Computed values

When SnSO$_4$ (tin(II) sulfate) (P-1) is calculated with r2SCAN+rVV10, the average QTAIM charge of Sn is 1.60 e, the average QTAIM charge of S is 4.07 e and the average QTAIM charge of O is -1.42 e. We ran r²SCAN on Co$_3$Si$_4$ (C2/m) and found that its maximum ρλ over the transport axes is 22.3 ×10⁻¹⁶ Ω m². When ScTi3Fe8 (R3m) is calculated with r²SCAN, the Drude plasma energy ħΩ_p is 3.43 eV, the square root of the mean-square Fermi velocity is 3.41 ×10⁵ m/s, the ρ$_0$ × λ is 15.3 ×10⁻¹⁶ Ω m², the ω$_p$,min is 3.34 eV, the largest intraband plasma frequency is 3.47 eV and the ρλ along the most favorable axis is 14.9 ×10⁻¹⁶ Ω m². We ran r²SCAN on Sr$_2$NiSi (Amm2) and found that its Fermi-level DOS projected onto Sr 4d orbitals (per eV per Sr atom) is 0.35, its Fermi-level DOS projected onto Ni 3d orbitals (per eV per Ni atom) is 0.43 and its Fermi-level DOS projected onto Si 3p orbitals (per eV per Si atom) is 0.32. When C$_{10}$H$_{12}$CdN$_4$O$_4$ (P-1) is calculated with r2SCAN+rVV10, the electron effective mass at 14° from the normal to the ac plane is 2.7 mₑ, the electron effective mass along a direction 6° from [100] is 3.5 mₑ and the effective electron mass at 3° to the ab-plane normal is 20 mₑ. We ran r2SCAN+rVV10 shifted to the HSE06 gap on RaCaMgP2 (Cmc21) and found that its static refractive index n(0) is 2.74, its electronic contribution to the dielectric constant is 7.51, its real refractive index (589 nm) is 3.20, its Δn (long-wavelength limit) is 0.068, its birefringence value (Δn) at λ = 589 nm is 0.121 and its photon energy at which the direct absorption coefficient reaches 1 μm⁻¹ is 2.03 eV. We ran r2SCAN + spin-orbit coupling on orthorhombic silicon diarsenide (Pbam) and found that its valence-band spin splitting is 0.00 meV, its k-linear spin-splitting coefficient of the valence band is 0.00 eV Å, its energy separation of the spin-split conduction bands is 0.00 meV and its linear spin-splitting coefficient of the conduction band is 0.00 eV Å. We ran r2SCAN+U shifted to the HSE06 gap on NaNiScF$_6$ (P-31c) and found that its photon energy at which the direct absorption coefficient reaches 1 μm⁻¹ is 6.66 eV, its calculated E$_{onset}$ − E$_g$ is 0.06 eV, its photon energy at which the direct absorption coefficient reaches 10 μm⁻¹ is 7.70 eV, its coefficient of direct absorption for 589 nm light is 0.00 per μm and its ideal PCE at 0.5 μm absorber thickness (direct transitions only) is 0.0 %. We ran HSE06 on Ba3PtP (P21/c) and found that its calculated E$_{gap}$ is 0.00 eV. When Mg2PdBi2 (Ibam) is calculated with r²SCAN, the Fermi-level DOS projected onto Pd 4d orbitals (per eV per Pd atom) is 0.29, the Fermi-level DOS projected onto Bi 6s orbitals (per eV per Bi atom) is 0.013 and the Fermi-level DOS projected onto Bi 6p orbitals (per eV per Bi atom) is 0.73. When Ca$_2$CdBiP (Cmc2$_1$) is calculated with r2SCAN+rVV10 shifted to the HSE06 gap, the calculated E$_{onset}$ − E$_g$ is 0.27 eV, the photon energy at which the direct absorption coefficient reaches 10 μm⁻¹ is 2.05 eV, the coefficient of direct absorption for 589 nm light is 10 per μm and the ideal PCE at 0.5 μm absorber thickness (direct transitions only) is 23.7 %. When Rh$_5$Zn$_4$Ge (P4/mmm) is calculated with r²SCAN, the imaginary part of the dielectric constant due to interband transitions at 3 eV is 12 and the imaginary part of the dielectric constant due to interband transitions at 5 eV is 5.2. We ran r2SCAN+rVV10 on C$_4$H$_6$Ag$_2$F$_6$O$_7$S$_2$ (P-1) and found that its hole effective mass at 31° from the a* axis is 4.6 mₑ and its hole effective mass m$_h$* at 7° to the [1−10] axis is 18 mₑ. When CaZn$_2$In (Fm-3m) is calculated with r²SCAN, the average QTAIM charge of Ca is 1.27 e, the average QTAIM charge of Zn is -0.47 e and the average QTAIM charge of In is -0.33 e. When TiFeNiIr (Pmmm) is calculated with r²SCAN, the number of 3d electrons per titanium atom in filled states is 2.9, the normalized first moment of the occupied Ti 3d projected density of states about E$_F$ is -2.60 eV, the number of 3d electrons per iron atom in filled states is 6.6, the normalized first moment of the occupied Fe 3d projected density of states about E$_F$ is -2.84 eV, the number of 3d electrons per nickel atom in filled states is 8.8 and the normalized first moment of the occupied Ni 3d projected density of states about E$_F$ is -2.04 eV. We ran r²SCAN on Y$_3$MgZn (Cmcm) and found that its average Bader volume of Y is 23.8 Å³, its average Bader volume of Mg is 26.4 Å³ and its average Bader volume of Zn is 34.6 Å³. We ran r2SCAN + spin-orbit coupling on Ba$_2$SrBi$_2$ (P-3m1) and found that its valence-band spin splitting is 0.00 meV, its k-linear spin-splitting coefficient of the valence band is 0.00 eV Å, its energy separation of the spin-split conduction bands is 0.00 meV and its linear spin-splitting coefficient of the conduction band is 0.00 eV Å. When KCuTeSe$_3$ (P2$_1$/m) is calculated with r2SCAN+rVV10, the abs. cross section per particle volume (small sphere in water, 400–700 nm) is 9.5 μm²/μm³ and the abs. cross section per particle volume (small sphere in water, 700–1350 nm) is 2.0 μm²/μm³. When CuZn$_2$GaTe$_4$ (I-42m) is calculated with r2SCAN+rVV10, the electron density-of-states effective mass is 0.43 mₑ, the CB effective density of states at 300 K is 7.1e+18 cm⁻³, the energy of the next conduction band above the lowest one is 0.61 eV, the hole effective mass m$_p$* is 0.49 mₑ, the hole DOS mass m$_{dh}$ is 0.93 mₑ and the effective density of states in the valence band at 300 K is 2.3e+19 cm⁻³. When Zr$_3$Fe$_2$Co (Cmmm) is calculated with r²SCAN, the formation energy is -0.13 eV per atom. When C5H13NO (P212121) is calculated with r2SCAN+rVV10, the N quadrupolar coupling constant C$_Q$ (absolute value) is 3.79 MHz and the highest nuclear quadrupole resonance frequency of nitrogen is 3.17 MHz. When Mn$_6$Ni$_{16}$As$_7$ (Fm-3m) is calculated with r²SCAN, the Fermi-level density of states is 0.42 per eV per atom. We ran r²SCAN on BaNi$_2$Sn$_2$ (C2/m) and found that its formation energy is -0.42 eV per atom. We ran r²SCAN on Fe2NiIr6 (P42/mnm) and found that its largest local spin moment inside an integration sphere is 3.09 Bohr magnetons, its mean spin splitting ⟨ΔE$_s$⟩ of the filled bands (topmost 1 eV) is 0.051 eV, its mean spin splitting ⟨ΔE$_s$⟩ of the empty bands (lowest 1 eV) is 0.048 eV and its energy of the lowest competing magnetic order relative to the lowest altermagnetic order is 12 meV per magnetic atom. When Rh$_4$Ir$_5$Pt (C2/m) is calculated with r²SCAN, the shear modulus of elasticity is 189 GPa, the Young's modulus of elasticity is 476 GPa, the Poisson's ratio ν is 0.26, the calculated density is 18.4 g/cm^3, the B is 328 GPa and the universal anisotropy index A^U is 0.20. When Y$_2$Zr$_4$In$_3$N$_3$ (C2/c) is calculated with r²SCAN, the formation energy is -1.24 eV per atom. We ran r2SCAN+rVV10 on K$_3$Sm$_2$YSe$_6$ (C2/m) and found that its electron effective mass m* is 0.53 mₑ. When LaCrPoO6 (P-31c) is calculated with r²SCAN, the average chromium spin moment with its induced spin polarisation included is 2.75 Bohr magnetons. We ran r²SCAN on Na2CeAg2S4 (C2/m) and found that its band gap E$_g$ neglecting spin-orbit coupling (r2SCAN) is 0.73 eV. When SrHgF$_6$ (R-3m) is calculated with HSE06, the calculated E$_{gap}$ is 2.30 eV. We ran r2SCAN+rVV10 on C$_4$H$_6$O$_4$ (P2$_1$/c) and found that its energy above the ground-state hull is 96 meV per atom, its atomization energy per atom is 4.76 eV per atom and its calculated density is 1.74 g/cm^3. When Ca5Ga2 (Ibam) is calculated with r²SCAN, the formation energy is -0.34 eV per atom.